DFT results

rhombohedral LaI$_2$F (space group R3m) was studied in r2SCAN+rVV10, where its formation energy per atom equals -2.7 eV atom⁻¹. monoclinic AuY$_6$Te$_3$Se$_2$ (space group C2/m) was studied in r2SCAN+rVV10, where its formation energy per atom equals -1.7 eV atom⁻¹. Within r2SCAN, tetragonal Fe$_2$MoV$_3$ (space group P4/mmm) is found to have a formation energy per atom of -0.1 eV atom⁻¹. Within r2SCAN, trigonal TcKCsF$_6$ (space group P$\bar{3}$1c) is found to have a formation energy per atom of -2.8 eV atom⁻¹. Within r2SCAN+rVV10, trigonal BiLa$_3$S$_2$ (space group P$\bar{3}$m1) is found to have a formation energy per atom of -2.0 eV atom⁻¹. Within r2SCAN, hexagonal Co$_3$NbB$_2$ (space group P6/mmm) is found to have a formation energy per atom of -0.3 eV atom⁻¹. VW2Cr (space group P4/mmm) was studied in r2SCAN, where its formation energy per atom equals 0.0 eV atom⁻¹. Within r2SCAN+rVV10, RbMgBi (space group P4/nmm) is found to have a formation energy per atom of -0.6 eV atom⁻¹.